DFT results

We ran SCAN on a 2D form of platinum(IV) sulfide and found that its CBM depth below vacuum is 4.50 eV.

We ran PBE0@PBE on a 2D form of BiSb₅Se₃Te₆ and found that its CBM depth below vacuum is 3.91 eV.

When a 2D form of chromium thiophosphate (-0.5% equibiaxial in-plane strain) is calculated with DFT (PBE), the CBM depth below vacuum is 4.99 eV.

When a sheet of InSe is calculated with PBE+D3(BJ), the CBM depth below vacuum is 4.33 eV.